First-principles data

compound; case; theory; remark; result
the gas-phase protolysis NiCp2 + PH3 → Ni(PH2)Cp + CpH; -; ωB97M-V//ωB97X-D3(BJ); this method missed its lab check on activation energies; enthalpy barrier at 298 K with respect to the free reactants on the triplet potential energy surface 137.2 kJ/mol
α-cristobalite SiO2(101) with 4.9 single silanols per nm²; one impact of a neutral 25 eV Ar atom, incident along the normal, aimed at a point 0.1 Å from the highest Si atom, on a line that passes 0.87 Å from O at the top and 1.68 Å from H 0.1 Å above the top, slab at 0 K, depths below the host's highest atom, negative above it; r2SCAN molecular dynamics; one trajectory, not a mean; "projectile–nearest-atom separation at 1.2 fs 3.31 Å; projectile–nearest-atom separation at 7.1 fs 2.69 Å; projectile–nearest-atom separation at 13 fs 2.11 Å; projectile–nearest-atom separation at 20.4 fs 1.72 Å; projectile–nearest-atom separation at 28.4 fs 2.16 Å; projectile–nearest-atom separation at 39.4 fs 1.90 Å"